Simulation summary

- In2AlAsSb2 [P3m1], under +2% of biaxial strain in the (0001) plane (on the ordered crystal's own axes): PBEsol a-axis length 4.516 Å, lattice parameter c 10.71 Å
- orthorhombic SnSeS [Imma, No. 74], (110) face, 10.6 Å thick film: revPBE+D3(BJ) calculated direct band gap 0.637 eV
- delta-AuSn, neutral Vac_{Sn} defect, 32-atom supercell, Au-rich conditions: optB88-vdW (remark: doubtful: it includes the strain energy of another functional's geometry) defect formation enthalpy ΔH_f 1.02 eV
- orthorhombic TiTaSi4 [Amm2, No. 38], (010) face, 7.1 Å thick film: PBEsol vacuum work function 4.70 eV
- hexagonal LiCu2Cd [P63/mmc, No. 194], (10-10) face, 3.7 Å thick film: PBEsol mean nearest-neighbor separation 2.458 Å, slab thickness between the outermost nuclei 2.647 Å, shortest interatomic distance 2.377 Å
- trigonal ordered ZnSe0.5Te0.5 [P3m1, No. 156], I_{Te} defect, 1/9 substitution: PBE+D3(BJ) (remark: doubtful: it includes the strain energy of another functional's geometry) substitution energy 0.62 eV
- trigonal MoReS3Te [P3m1, No. 156], Sb_{Te} defect, 1/4 substitution: rev-vdW-DF2 density of states within about 0.4 eV of the Fermi energy 0.276 states/eV per atom
- trigonal ordered Mg0.5Zn0.5O [P3m1, No. 156], neutral Vac_{O} defect (site 1 of 6), 48-atom supercell, referenced to the pure elements: SevenNet-l3i5 (machine-learned potential) defect formation enthalpy ΔH_f 6.68 eV
- monoclinic BaCO3 (barium carbonate) [C2/m, No. 12]: PBE0@PBE calculated largest gap near E_F 6.917 eV, calculated electronic gap between occupied and empty levels 6.917 eV
- α-SnO [P4/nmm], sheet, 3 layers: LDA electron affinity 4.03 eV [lab value: SnO (P4/nmm): electron affinity 3.8 eV (printed film about 4 nm thick, UPS)]
- hexagonal YSc [P-6m2, No. 187], (11-20) face, 6.9 Å thick film: PBEsol γ_surf 1.15 J m-2
- L12 AuAg3 [Pm-3m, No. 221], (111) face, 7.0 Å thick film: LDA (VWN) (remark: doubtful) density of states within about 0.2 eV of the Fermi energy 0.491 states/eV per atom
- hcp copper, (0001) face, 6.4 Å thick film: EAM (force field) γ_surf 1.84 J m-2 [lab value: Cu (Fm-3m): mean surface energy 1.65 J/m² (solid-vapor)]
- tetragonal Ta3Al5 [P4/mmm, No. 123], neutral Vac_{Ta} defect (site 1 of 3), 32-atom supercell, Ta-rich conditions: rSCAN (remark: doubtful: it includes the strain energy of another functional's geometry) defect formation enthalpy ΔH_f 2.14 eV
- TiNiSi2, (100)-oriented film, thickness: approx. 8 Å, indexing: ordered cell, substitution: Ta for outermost Ti: LDA vacuum work function 4.55 eV
- tetragonal ordered SrHf0.5Ti0.5O3 [I4/m, No. 87], (100) face, 8.4 Å thick film: PBE (remark: doubtful: it includes the strain energy of another functional's geometry) γ_surf 1.09 J m-2
- orthorhombic Rb2Se3 [Cmc21, No. 36]: PBE (remark: doubtful: it includes the strain energy of another functional's geometry) ΔE_f -0.79 eV atom⁻¹
- tetragonal ordered Al0.5Ga0.5P [P-4m2, No. 115]: PET-MAD-S 1.6 (machine-learned potential) mixing enthalpy with respect to F-43m AlP and F-43m GaP 1.471 meV atom⁻¹
- Cr3CuN [Pm-3m]: PBEsol cell volume per atom 10.5 A^3/atom
- Ga2Al3Sb5 [C2], (100) surface, 14.5 Å film: PBEsol electron affinity 4.19 eV
- AgCl [P63mc], (10-10) surface, 10.9 Å film: RPBE+D3 (remark: doubtful: it includes the strain energy of another functional's geometry) γ_surf 0.29 J m-2
- monoclinic BiSb3SeTe5 [Cm, No. 8], neutral Vac_{Te} defect (site 4 of 5), 30-atom supercell, referenced to the pure elements: PBEsol+D3(BJ) (remark: doubtful: it includes the strain energy of another functional's geometry) defect formation enthalpy ΔH_f 2.14 eV
- CdAs2 [I4122], In substituting for Cd, 1 in 8: r²SCAN a-axis length 8.051 Å, lattice parameter c 4.771 Å, average distance from the dopant site to its 4 nearest neighbors 2.778 Å, volume change per atom 1.247 %
- rhombohedral ordered TiPtGe0.5Si0.5 [R3m, No. 160], neutral Vac_{Si} defect, 24-atom supercell, referenced to the pure elements: PBEsol defect formation enthalpy ΔH_f 4.29 eV
- monoclinic BeCd4Zn3Te8 [Pm, No. 6], neutral Vac_{Zn} defect (site 1 of 3), 32-site supercell: LDA average nearest-neighbor outward relaxation at the defect site -0.171 Å, greatest distance moved by any host atom 0.379 Å
- TaNb4N5 [P-6m2], Bi substituting for Nb (site 1 of 2), 8.33% Bi: PBEsol density of states within about 0.4 eV of the Fermi energy 0.200 states/eV per atom
- monoclinic W2MoSiGe5 [C2, No. 5], (001) face, 13.5 Å thick film: revTPSS vacuum work function 4.36 eV
- orthorhombic Al8N2As4SbP [Fmm2, No. 42]: MACE-MPA-0 (machine-learned potential) speed of sound (longitudinal, polycrystalline) 5.966 km/s, S-wave velocity of the polycrystalline material 2.870 km/s, Debye temperature from elastic constants 356.1 K
- monoclinic CoNiSi2 [P21, No. 4], (001) face, 13.3 Å thick film: PBE vacuum work function 4.74 eV
- trigonal Cu2Al3 [P-3m1, No. 164], (10-10) face, 14.4 Å thick film: PBE density of states within about 0.2 eV of the Fermi energy 0.331 states/eV per atom
- rhombohedral AgAl [R-3m, No. 166], (11-20) face, 8.8 Å thick film: PBEsol γ_surf 1.06 J m-2
- rhombohedral AuAg [R-3m, No. 166], (10-10) face, 6.8 Å thick film: PBE γ_surf 0.84 J m-2